First-principles data

Formula & Symmetry & Theory & Local spin moment on V [μ_B] \\
\hline
rocksalt vanadium monoxide & Fm-3m & optB88-vdW & 1.72 \\
D022 vanadium trialuminide & - & DFT-PBE & 0.00 \\